DFT results

| crystal | symmetry | system | method | volumetric change [%] |
|---|---|---|---|---|
| tetragonal Cu₂CdSnO₄ | I4mm | at 5 GPa | r²SCAN+D3(BJ) | -5.493 |
| rhombohedral TiTa₂NbN₄ | R3m | at 8 GPa | DFT (r2SCAN) | -2.310 |
| tetragonal ordered NaAuTe₀.₅Se₀.₅ | P4mm | at 1.5 GPa | DFT-PBEsol | -3.557 |
| ellisite (Tl₃AsS₃) | R3m | at 2 GPa | DFT (r2SCAN) | -7.381 |
| Ruddlesden-Popper Sr₂ZrO₄ | - | at 8 GPa | DFT-PBEsol | -5.380 |
| tetragonal TiOF₂ (titanium oxydifluoride) | P4/mmm | at 4.5 GPa | DFT (LDA) | -2.772 |
| K2SnGeCl6 | P4/mmm | at 6 GPa | DFT-PBEsol | -14.68 |
| trigonal Tl₂LiInCl₆ | P3̄m1 | at 2 GPa | DFT-PBE | -12.57 |
| Sn2SeTe | R-3m | at 1.5 GPa | DFT-PBEsol | -2.742 |
| tetragonal IrCuAl₂ | P4/mmm | at 2 GPa | DFT-PBEsol | -1.081 |
| GaN5O14 | I-4 | at 1.5 GPa | r²SCAN+D3(BJ) | -7.875 |
| GeZn2PSb | P4mm | at 3 GPa | DFT-PBE | -5.596 |
| trigonal MnWSb₂ | P3̄m1 | at 3 GPa | DFT-PBE | -5.497 |
| tetragonal RhCuAl₄ | P4/mmm | at 6 GPa | DFT-PBEsol | -4.812 |
| tetragonal Pb₂BiNbO₆ | P4/mmm | at 6 GPa | DFT (r2SCAN) | -4.219 |
| trigonal ordered ZnS₀.₅Se₀.₅ | P3m1 | at 1 GPa | DFT-PBEsol | -1.344 |